In the lab, CuO (tenorite, C2/c) shows a formation enthalpy of -157.3 kJ/mol (298 K). Within DFT (r2SCAN), CuO (P4/mbm) is found to have a formation energy from the elements of -0.7 eV/atom.
CaCd(CO3)2 (R-3) was studied in DFT (r2SCAN), where its formation energy from the elements equals -2.0 eV/atom.
Pt8YbRb (P6/mmm) was studied in DFT (r2SCAN), where its formation energy from the elements equals -0.2 eV/atom.
Nb9Ti4 (I4/m) was studied in DFT (r2SCAN), where its formation energy from the elements equals 0.1 eV/atom.
Ni3MgB2 (P6/mmm) was studied in DFT (r2SCAN), where its formation energy from the elements equals -0.3 eV/atom.
Within DFT (PBE), BiNaS2 (I4_1/amd) is found to have a formation energy from the elements of -0.7 eV/atom.
Within DFT (PBE), TbMg2 (P6/mmm) is found to have a formation energy from the elements of -0.1 eV/atom.
PdCa4O6 (R-3c) was studied in DFT (r2SCAN), where its formation energy from the elements equals -2.5 eV/atom.
VCl5 (C2/m) was studied in r2SCAN+D4, where its formation energy from the elements equals -1.3 eV/atom.
Within r2SCAN+rVV10, SbIF8 (P-1) is found to have a formation energy from the elements of -2.1 eV/atom.
Experiment gives InSb (F-43m) a formation enthalpy of -30.5 kJ/mol, or -0.158 eV/atom (298.15 K). Within DFT (r2SCAN), B2 InSb is found to have a formation energy from the elements of 0.1 eV/atom.
Pd2FeSe2 (Ibam) was studied in DFT (PBEsol), where its formation energy from the elements equals -0.3 eV/atom.
V3NaSe4 (C2/m) was studied in r2SCAN+rVV10, where its formation energy from the elements equals -1.1 eV/atom.
Within DFT (r2SCAN), FeThB4 (P4/mmm) is found to have a formation energy from the elements of -0.5 eV/atom.
CaTlI3 (R3c) was studied in DFT (PBE), where its formation energy from the elements equals -1.2 eV/atom.
Within DFT (r2SCAN), NbCo2Si (Fm-3m) is found to have a formation energy from the elements of -0.4 eV/atom.
Within DFT (PBE), PdYB4 (Cmmm) is found to have a formation energy from the elements of -0.5 eV/atom.
Within r2SCAN+rVV10, CrMn2NaO6 (P6_3/m) is found to have a formation energy from the elements of -2.2 eV/atom.
HgPt5As (P4/mmm) was studied in DFT (r2SCAN), where its formation energy from the elements equals -0.1 eV/atom.
Within r2SCAN+U, MnSO3·H2O (C2) is found to have a formation energy from the elements of -1.5 eV/atom.
Within DFT (r2SCAN), NiFeYGeSi (Imm2) is found to have a formation energy from the elements of -0.6 eV/atom.
Ni3Li2H4 (I4/mmm) was studied in DFT (r2SCAN), where its formation energy from the elements equals -0.1 eV/atom.
Within DFT (r2SCAN), NaMnFeOsO6 (R3) is found to have a formation energy from the elements of -1.6 eV/atom.
SrCaCu (Fmmm) was studied in DFT (PBE), where its formation energy from the elements equals 0.0 eV/atom.